La2AgSi in Pmmm / HSE06 / calculated band gap 0.00 eV
ZrCuPdAl in F-43m, in the unit cell of ZrIrPdAl / r2SCAN / electron-phonon resistivity at 300 K 47.1 μΩ cm
Na2Mg2SbBi in P4mm / optPBE-vdW / electron band mass 0.07 mₑ
Hf2Ta2C3 in I4/mmm / r2SCAN / crystallographic density D_x 13.56 g/cm3 / mean nearest-neighbour (NN) spacing 2.205 Å / unit-cell parameter a 4.561 Å / unit-cell edge length c 8.890 Å / average nearest-neighbor distance at the 4-coordinate Ta site 2.252 Å
MnAlH6 in R-3 / PET-OMat-S (machine-learned potential) / lowest zone-center optical phonon frequency (negative if imaginary) 219.2 1/cm
AgCu2PS4 in Pmn21, +2.4% uniaxial strain along [010], other dimensions held / PET-MAD-S 1.6+D3(BJ) (machine-learned potential) / energy relative to the unstrained structure 3.256 meV per atom / uniaxial stress (tension positive) 2.351 GPa
Nb8Te3S in I4mm / r²SCAN+rVV10+SOC / DOS within ~0.4 eV of E_F 0.600 states/eV per atom / enthalpy of mixing ΔH_mix from the P4/nmm end members Nb2Te and Nb2S 7.089 meV per atom
YClBr2 in C2/m, (001)-plane biaxial strain: +1.5% / r²SCAN+D3(BJ) / average volume per atom 34.6 Å³ per atom